compound & symmetry & case & theory & remark & maximum zone-center phonon frequency (no LO-TO splitting) [1/cm] & experiment \\
\hline
Dion–Jacobson layered perovskite CsSr2Nb3O10 & - & - & PBEsol & without LO-TO splitting & 926 & - \\
InGa3P3Sb & P3m1 & biaxially strained by +0.8% in the (11-20) plane & r2SCAN & without LO-TO splitting & 358 & - \\
MgBeGe2P4 & I-4 & biaxially strained by -1.2% in the (001) plane & PBEsol & without LO-TO splitting & 549 & - \\
scandium copper telluride (ScCuTe2) & P-42_1m & - & r2SCAN+D3(BJ) & without LO-TO splitting & 246 & - \\
ZrSe3 & P21/m & +2% uniaxial strain along [010], other dimensions held & r2SCAN+D3(BJ) & without LO-TO splitting & 303 & unstrained ZrSe3 (P21/m): highest zone-centre phonon 302 cm⁻¹ (298 K, Ag mode, Raman) \\
TaNi2Al & Fm-3m & -0.5% biaxial strain in the (001) plane & HSE06 & without LO-TO splitting & 306 & - \\
InAl3PSb3 & R3m & under uniaxial strain of -3% in the [11-20] direction & HSE06 & without LO-TO splitting & 429 & - \\
tin hafnium oxide (SnHfO3) & R3m & biaxially strained by -4.5% in the (0001) plane & PBEsol & without LO-TO splitting & 681 & - \\